{"compound": "A-La2O3", "system": "(O_i–Zr_La) defect complex, charge +2, spin 1/2, about C1 symmetry, nucleus: O with 1 O at 1.33 Å, 1 Zr at 2.33 Å and 3 La at 2.57 to 2.97 Å, part of the defect and with the most spin", "method": "r²SCAN on HSE06 geometries", "remark": "in a test radical the isotropic part was over 25% off the all-electron value", "isotropic hyperfine parameter a for ¹⁷O [MHz]": -64.8, "¹⁷O anisotropic HFCC A_aniso (A∥ = A_iso + 2A_aniso) [MHz]": -78.0}
{"compound": "the reaction Ir(CH2CHCHCH2)(Cp)* → Ir(CH2CHCCH2)(Cp)* + H* on Ir(111) precovered with 5.6 NH per nm²", "system": "1.61 nm² cell", "method": "RPBE//rev-vdW-DF2", "remark": "the layer has a lower arrangement that the search missed; counts from the reactant's rearranged layer; the top may be too high, as its layer is in a higher form than the reactant's; the search may have missed a lower arrangement of the layer; any barrier to entering the layer is left out", "energy of the activated complex relative to the reactant in the gas phase [eV]": 1.80}
{"compound": "amorphous In-Ga-Zn-O (In:Ga:Zn = 2:3:1)", "system": "O atom (neighbours Ga at 1.83 Å (which has 4 O), Ga at 1.87 Å (4 O), In at 2.00 Å (5 O)), defect-free, melt-quenched sample 4, broadened by 1 eV, energy scale aligned to the experimental peak of ZnO", "method": "LAK with a full core hole on r²SCAN geometries", "remark": "not checked against measurements; a learned potential made the glass", "oxygen K-edge photoabsorption cross section at peak 1 of 4 [Mb]": 1.16, "O K-edge absorption cross section at the 2nd of 4 peaks [Mb]": 1.15, "O K-edge XANES intensity at the top of peak 3 of 4 (as a cross section) [Mb]": 0.56, "oxygen K-edge X-ray absorption cross section at peak 4 of 4 [Mb]": 0.43}
{"compound": "gas-phase reaction In(OAc)3 → In(OAc)2 + OAc", "method": "a collision-limit estimate on PBE0-D3(BJ)", "remark": "not checked against measurements", "log10 of the upper-bound first-order rate constant (s⁻¹) in the high-pressure limit at 200 °C": -21.5, "log10 of the upper-bound first-order rate constant (s⁻¹) in the high-pressure limit at 300 °C": -14.1, "log10 of the upper-bound first-order rate constant (s⁻¹) in the high-pressure limit at 400 °C": -9.0}
{"compound": "gas-phase abstraction Ti(N(CH3)2)2Cl2 + CH3 → Ti(CH3NCH2)(N(CH3)2)Cl2 + CH4", "method": "ωB97M-V//ωB97X-D3(BJ)", "Eckart tunnelling factor κ at 100 °C for the highest TS": 5.8, "Eckart tunnelling factor κ at 200 °C for the highest TS": 2.8, "Eckart tunnelling factor κ at 300 °C for the highest TS": 2, "Eckart tunnelling factor κ at 400 °C for the highest TS": 1.6}
{"compound": "SiFCH3/Pt(111)", "method": "r²SCAN+rVV10//rev-vdW-DF2", "remark": "the same calculation in rev-vdW-DF2 missed its lab check", "energy of formation from CH4(g), SiH4(g), HF(g) and H2(g) [eV]": -3.42}
{"compound": "interstitial-type O defect near the boundary of non-crystalline Al2O3 on non-crystalline In3GaZn2O8", "system": "3.6 Å into the amorphous Al2O3 from interface 1, bonded to 1 Al + 1 In + 1 O at charge +1, bonded to 3 Al at charge -2, Fermi level at the VBM of amorphous In3GaZn2O8, against O2 molecules", "method": "r2SCAN meta-GGA", "remark": "one site in one model; not converged with the cell's size; not checked against measurements", "formation energy (q = -1) [eV]": 1.96}
{"compound": "amorphous In-Ga-Zn oxide (In:Ga:Zn = 1:3:6)", "system": "O atom (neighbours Zn at 2.03 Å (which has 4 O), Zn at 2.03 Å (4 O), In at 2.16 Å (6 O), In at 2.16 Å (5 O)), defect-free, quenched sample 6, 1 eV broadening, energy scale calibrated to ZnO's measured peak", "method": "r²SCAN with a full core hole", "remark": "not checked against measurements; a learned potential made the glass", "oxygen K-edge photoabsorption cross section at peak 1 of 3 [Mb]": 1.16, "O K-edge absorption cross section at the 2nd of 3 peaks [Mb]": 0.92, "O K-edge XANES intensity at the top of peak 3 of 3 (as a cross section) [Mb]": 0.31}
{"compound": "adsorbed Al(C2H5)Cl splitting into adsorbed AlCl and C2H5 on θ-CuAl2(101) (Al/Cu-terminated)", "method": "r²SCAN+rVV10//rev-vdW-DF2", "remark": "this method puts whole depositions too far uphill", "reaction energy with each species adsorbed separately [eV]": -0.04}
{"compound": "amorphous In-Ga-Zn-O (In:Ga:Zn = 1:1:2)", "system": "Zn atom (bonded to 3 O and 1 H; to 4 O without the defect; 1.81 Å from the defect) at interstitial H (charge -1; as H on metal; nearest metals Zn at 1.7 Å, Zn at 1.8 Å, Zn at 2.8 Å, Zn at 3.0 Å and In at 3.0 Å)", "method": "LAK on r²SCAN geometries", "remark": "such values missed their lab check; a learned potential made the glass; usually not the lowest form at this charge", "C_Q (e²qQ/h) of ⁶⁷Zn [MHz]": 17.8}
{"compound": "a-InGaZnO4 (low density, 4.75 g/cc)", "system": "O atom (neighbours Ga at 1.87 Å (which has 4 O), In at 2.06 Å (3 O), In at 2.18 Å (5 O); 3.45 Å from the defect) at an O vacancy holding one H (charge 0; as H on metal; the missing O was bonded to 2 In and 1 Zn; nearest metals In at 1.6 Å, Zn at 2.4 Å, In at 2.4 Å, Ga at 3.0 Å and In at 3.7 Å)", "method": "HSE06 on r²SCAN geometries", "remark": "a learned potential made the glass; it may ionize in a larger cell; this form is never the stable one in HSE06", "s-orbital spin population in the atom's PAW sphere [electrons]": 0.006, "p-electron spin moment of the atom within its PAW sphere [electrons]": 0.043}
{"compound": "bare W(110)", "system": "C atom (in C6H18HfN3; bonded to 3 H and N; one of 6 alike) of the adsorbed product of the step Hf(NMe2)4 → Hf(NMe2)3* + NMe2*, coverage 0.88 per nm²", "method": "r²SCAN ΔSCF on r²SCAN+rVV10 geometries", "remark": "not checked against measurements; the product may have lower forms", "core-level C 1s binding-energy shift (relative to C bonded to 3 H and N in gaseous Hf(NMe2)4, a mean over 8 such atoms, after adding the adsorbate-free surface's work function) [eV]": -0.48, "initial-state part of the C 1s shift (relative to C bonded to 3 H and N in gaseous Hf(NMe2)4, a mean over 8 such atoms, after adding the adsorbate-free surface's work function) [eV]": 2.00, "final-state (screening) part of the C 1s shift (relative to C bonded to 3 H and N in gaseous Hf(NMe2)4, a mean over 8 such atoms, after adding the adsorbate-free surface's work function) [eV]": -2.48}
{"compound": "clean (-111)-oriented monoclinic HfO2 surface", "system": "C atom (bonded to 3 H and C; 2.1 Å above the adsorbate-free surface's top heavy atom; one of 2 alike) of intact adsorbed SiH3(NiPr2), adsorbed at an areal density of 0.76/nm²", "method": "HSE06 ΔSCF on r²SCAN+rVV10 geometries", "remark": "its lab check passed, but had no case like this; at best metastable, as a reacted form is lower", "C 1s core ionization energy (relative to the vacuum level of the surface with no adsorbate, calibrated using one experimental peak) [eV]": 290.00}
{"compound": "the gas-phase insertion SiH(CH3)3 + GeH2 → CH3GeH2SiH(CH3)CH3", "method": "ωB97X-D3(BJ)", "internuclear distance R(Si-C) of the ruptured bond in the reaction product [Å]": 3.55, "MBO of the broken Si–C bond in the product": 0.00, "Si-Ge distance in the product (new bond) [Å]": 2.37, "Mayer bond order (MBO) of the newly formed Si–Ge bond in the product": 0.95, "Ge-C distance in the product (new bond) [Å]": 1.96, "Mayer bond order (MBO) of the newly formed Ge–C bond in the product": 1.06}
{"compound": "the gas-phase dissociation MnCp(CO)(CNMe) → MnCp(CO) + CNMe", "system": "CNMe: methyl isocyanide", "method": "ωB97M-V//ωB97X-D3(BJ)", "remark": "not checked against measurements; a ground state's spin is unsure", "dissociation energy at 0 K [eV]": 1.04}
{"compound": "ethanethiol adsorbed on clean GaSb(110)", "system": "molecularly adsorbed at 0.63 per nm²", "method": "r²SCAN+rVV10", "minimum S-Ga distance between adsorbate S and surface Ga [Å]": 2.53, "largest change in sulfur-hydrogen bond length on adsorption [Å]": 0.012}
{"compound": "the aqueous cleavage of the Ga-P bond of Ga(OH)2(H2O)-PH2 (a cluster model of GaP) by HF", "system": "3 further explicit waters, etchant at 1 mol/L, direct path with no adduct", "method": "DLPNO-CCSD(T)/CBS//B3LYP-D4 plus ωB97M-V/SMD solvation", "remark": "this method missed its lab check; the metal has fewer neighbors than in many solids, so may react far more easily than its film; the metal may hold too few waters; ωB97M-V's barriers on metals are below measured ones", "ΔG‡(25 °C, largest rise from reactants or any earlier minimum, incl. off-path) [kJ/mol]": 75.0, "log10 of the per-bond transition state theory rate in s⁻¹ at 25 °C in 1 M etchant": -0.3}
{"compound": "HfO2/SiO2 (IL)/Si(001)", "system": "Si atom (bonded to 1 O at 1.61 Å and 3 Si at 2.32 to 2.33 Å; bonded to the added O; 5.6 Å into the Si from the Si/SiO2 interface at the channel's upper face) at interstitial O (charge 0; 6.5 Å into the Si from the Si/SiO2 interface at the channel's upper face) in a stack", "method": "HSE06 hybrid DFT", "remark": "one small model of the interface", "ground-state IAO charge of Si [e]": 0.57}
{"compound": "clean (110) surface of InP", "system": "recoil ejection of P from the surface, θ = 50° from the outward normal, φ random over open azimuths, P with 3 P-In surface bonds sitting 0.01 Å beneath the highest atom, E_R = 6.967 eV, 1.47 nm² cell, T = 0 K, one trajectory", "method": "r²SCAN molecular dynamics", "spin moment inside the atomic spheres of the phosphorus at 12.78 fs [Bohr magnetons]": 0.00, "spin moment inside the atomic spheres of the phosphorus at 24.53 fs [Bohr magnetons]": 0.00, "spin moment inside the atomic spheres of the phosphorus at 37.75 fs [Bohr magnetons]": 0.13, "spin moment inside the atomic spheres of the phosphorus at 50.39 fs [Bohr magnetons]": 0.80, "spin moment inside the atomic spheres of the phosphorus at 67.21 fs [Bohr magnetons]": 0.94, "spin moment inside the atomic spheres of the phosphorus at 92.42 fs [Bohr magnetons]": 1.10}
{"compound": "clean (-111)-oriented monoclinic ZrO2 surface", "system": "Br atom (in Br3Si; bonded to Si, and to Zr of the surface) of reacted SiBr4 (split into Br3Si (on O and Zr) and Br (on Zr)), adsorbed at an areal density of 0.75/nm²", "method": "HSE06 ΔSCF on r²SCAN+rVV10 geometries", "remark": "its lab check passed, but had no case like this; other products may be lower", "Br 3d5/2 core ionization energy (relative to the vacuum level of the surface with no adsorbate, calibrated using one experimental peak) [eV]": 75.83}
{"compound": "rutile GeO2", "space_group": "P42/mnm", "system": "B_i center, in the q = +3 charge state", "method": "HSE06 hybrid DFT", "d_B–O (4 nearest O) [Å]": 1.48, "B–O bond-stretching force constant (4 nearest O neighbours) [eV/Å²]": 10.6}
{"compound": "non-crystalline Ga2O3", "system": "O atom (bonded to 3 Ga; 3.77 Å from the defect) at an O vacancy holding one H (charge -1; as H on metal; the missing O was bonded to 3 Ga; nearest metals Ga at 1.9 Å, Ga at 2.0 Å, Ga at 2.2 Å, Ga at 3.0 Å and Ga at 3.2 Å)", "method": "r2SCAN meta-GGA", "remark": "not checked against measurements; a learned potential made the glass; metals trap two of the electrons; without the cell's charged background, about 0.2 eV higher per unit of positive charge; with the core hole its sign may differ", "initial-state contribution to the O 1s binding energy shift from the average over O atoms in the defect-free film [eV]": 0.06, "initial-state oxygen 1s core-electron binding energy minus that of the same atom without the defect [eV]": 0.33}
{"compound": "amorphous In2O3", "system": "O atom (bonded to 3 In; 3.31 Å from the defect) at an O vacancy (charge +2; the missing O was bonded to 3 In; nearest metals In at 2.3 Å, In at 2.4 Å, In at 3.3 Å, In at 3.4 Å and In at 4.0 Å)", "method": "r2SCAN meta-GGA", "remark": "not checked against measurements; a learned potential made the glass; includes a lasting rearrangement of the glass; without the cell's charged background, about 0.2 eV higher per unit of positive charge; with the core hole its sign may differ", "initial-state contribution to the O 1s binding energy shift from the average over O atoms in the defect-free film [eV]": -0.22, "initial-state oxygen 1s core-electron binding energy minus that of the same atom without the defect [eV]": 0.15}
{"compound": "Mo(110) with an adatom", "system": "reaction Mo(CO)2* → Mo(CO)2(g) at the added Mo atom (originally bonded to 4 Mo), 1.75 nm² cell", "method": "r²SCAN+rVV10", "remark": "not checked against measurements; a state may be metastable", "E_des(etch product) [eV]": 7.38}
{"compound": "amorphous In-Ga-Zn-O (In:Ga:Zn = 3:2:1)", "system": "O atom (bonded to 2 In, 1 Ga and 1 Zn at 1.86 to 2.23 Å), pristine, quenched model 4", "method": "HSE06 on r²SCAN geometries", "remark": "such values missed their lab check; a learned potential made the glass", "¹⁷O NMR quadrupolar coupling parameter C_Q [MHz]": -2.12}
{"compound": "a Ga dangling bond (backed by three N) near the interface of SiO2 on the polar faces of Al0.25Ga0.75N", "system": "0.6 Å into the Al0.25Ga0.75N from interface 1, the metal face, (0001), of Al0.25Ga0.75N against SiO2, total charge 0, reaction: among the atoms of Ga-Cl + H2O, a step that breaks Al-Cl and forms Al-O", "method": "r2SCAN meta-GGA", "remark": "one path at one site in one model; may include a change elsewhere in the stack; not checked against measurements", "energy of the final configuration relative to an isolated uncharged passivated centre and one H2O molecule in vacuum [eV]": -1.54}
{"compound": "first intermediate in the aqueous cleavage of the Ge-H bond of GeH2(GeH3)-H (a cluster model of germanium) by NH2O⁻", "system": "3 further explicit waters, etchant at 1 mol/L, associative path; at this point: adduct", "method": "ωB97M-V/SMD//B3LYP-D4", "Ge(central)–H(leaving) Wiberg index": 0.76, "IAO charge on the central Ge atom [e]": 0.39, "net atomic charge of the leaving H from IAO population analysis [e]": -0.26, "new-bond Ge–O Wiberg index": 0.27}
{"compound": "rock-salt MgO", "system": "(B_Mg–B_Mg) defect complex, charge +1, spin 1/2, about C2 symmetry, nucleus: O with 1 B at 1.43 Å and 4 Mg at 2.01 to 2.41 Å, 1.43 Å from the atom with the most spin, mean of 2 alike", "method": "HSE06 hybrid DFT", "remark": "this charge is never the stable one", "principal component of A(¹⁷O) with the smallest absolute value [MHz]": -11.0, "¹⁷O principal hyperfine coupling constant (middle by magnitude) [MHz]": -11.3, "principal component of A(¹⁷O) with the largest absolute value [MHz]": -46.4, "core contribution to the ¹⁷O Fermi contact term [MHz]": 8.83}
{"compound": "alpha-quartz SiO2", "space_group": "P3221", "system": "F on O's site next to Zr on Si's site, charge 0, spin 1/2, about C1 symmetry, nucleus: O with 1 Si at 1.60 Å and 1 Zr at 1.93 Å, 1.93 Å from the atom with the most spin", "method": "HSE06 hybrid DFT", "remark": "this charge is never the stable one", "principal component of A(¹⁷O) with the smallest absolute value [MHz]": 1.61, "¹⁷O principal hyperfine coupling constant (middle by magnitude) [MHz]": 3.77, "principal component of A(¹⁷O) with the largest absolute value [MHz]": 5.32, "core contribution to the ¹⁷O Fermi contact term [MHz]": -1.00}
{"compound": "excess helium atom in a-WN", "system": "avg. over cells, w/o ZPE", "method": "PBEsol on rescaled r²SCAN geometries", "remark": "not checked against measurements; a learned potential made the glass", "minimum solution energy per He atom, referenced to gaseous He [eV]": 0.72}
{"compound": "HfN", "space_group": "Fm-3m", "system": "free-standing 0.8 nm diameter [110] nanowire, 14 atoms per repeat, as Hf7N7", "method": "r2SCAN meta-GGA", "bond deficit of the ideal cut normalised to the bulk bond count (r_cut = 2.7 Å) [%]": 26, "proportion of under-coordinated atoms in the unrelaxed, as-cut geometry [%]": 79}
{"compound": "gaseous SeF4", "system": "name: selenium tetrafluoride", "method": "binary-encounter-Bethe (BEB) theory on G0W0 levels//ωB97X-D3(BJ)", "remark": "not checked against measurements", "peak position of the electron-impact ionization cross section [eV]": 112}